bare TiO2 anatase (101), ligand transfer O* + CF4 → O-CF3* + F*, which hands F to a top Ti atom (originally bonded to 5 O), 1.55 nm² cell by r2SCAN+rVV10 -> interatomic F-Ti distance in the activated complex (bond made by the reaction) 1.94 Å, interatomic C-O distance in the activated complex (bond made by the reaction) 2.14 Å, carbon-fluorine distance in the transition-state geometry, for the bond that breaks 2.03 Å, lower bound on ν‡, the imaginary frequency at the saddle point 355 1/cm